Calculated properties

## SnGaAg2Ba (100) [P4/nmm], 11.8 Å film
r²SCAN results
surface energy: 0.72 J/m²